{"compound": "TiV2CN2", "space_group": "P-3m1", "system": "on the lattice of TiNb2CN2", "method": "r²SCAN+SOC", "density of states within about 0.2 eV of the Fermi energy [states/eV per atom]": 0.756}
{"compound": "ScTiN", "space_group": "P-6m2", "system": "on the lattice of ScZrN", "method": "HSE12s", "density of states within about 0.2 eV of the Fermi energy [states/eV per atom]": 0.365}
{"compound": "LaTiNiAs2", "space_group": "#119", "system": "on the lattice of SrTiNiAs2", "method": "DFT-r2SCAN", "density of states within about 0.2 eV of the Fermi energy [states/eV per atom]": 0.978}
{"compound": "fluorite-type platinum dialuminide", "system": "+2.4% uniaxial strain along [111], other dimensions held", "method": "DFT-r2SCAN", "density of states within about 0.2 eV of the Fermi energy [states/eV per atom]": 0.383, "mean Fermi velocity ⟨vF⟩ [10⁵ m/s]": 10.24, "E(ε) − E(0) [meV per atom]": 6.434, "uniaxial normal stress (compression negative) [GPa]": 4.829}
{"compound": "Zn3AlO4", "space_group": "#121", "method": "DFT-PBEsol", "density of states within about 0.2 eV of the Fermi energy [states/eV per atom]": 0.103}
{"compound": "Ga2NSb", "space_group": "#26", "method": "DFT-r2SCAN", "density of states within about 0.2 eV of the Fermi energy [states/eV per atom]": 0.173}
{"compound": "AuNiS2", "space_group": "R-3m", "method": "LDA+SOC", "density of states within about 0.2 eV of the Fermi energy [states/eV per atom]": 0.637}
{"compound": "TaPdCu4", "space_group": "#216", "method": "r²SCAN+SOC", "density of states within about 0.2 eV of the Fermi energy [states/eV per atom]": 0.559}
{"compound": "HfRhPtAu", "space_group": "#47", "method": "DFT (LDA)", "density of states within about 0.2 eV of the Fermi energy [states/eV per atom]": 0.088, "GH [GPa]": 120.5, "Young's modulus (Voigt–Reuss–Hill average) [GPa]": 313.2, "Poisson's ratio νH in the Hill approximation": 0.299, "speed of sound (longitudinal, polycrystalline) [km s⁻¹]": 4.829, "transverse wave speed cT in a polycrystalline solid [km s⁻¹]": 2.585}
{"compound": "MgSc3Mn2", "space_group": "P4/mmm", "method": "DFT-r2SCAN", "remark": "doubtful: it relaxed to a cell whose proportions differ from the given one's by over 8%", "density of states within about 0.2 eV of the Fermi energy [states/eV per atom]": 1.003, "spin polarisation near the Fermi level [%]": -29.13, "GH [GPa]": 33.34, "Young's modulus (Voigt–Reuss–Hill average) [GPa]": 83.33, "second-order elastic constant C11 [GPa]": 90.74, "second-order elastic constant C12 [GPa]": 40.21}
{"compound": "Y2Ag2Ga", "space_group": "#65", "system": "on the lattice of Y2Cu2Ga", "method": "HSEsol", "density of states within about 0.2 eV of the Fermi energy [states/eV per atom]": 0.448}
{"compound": "Nb2Ru3Co", "space_group": "#166", "method": "HSE03", "density of states within about 0.2 eV of the Fermi energy [states/eV per atom]": 0.964}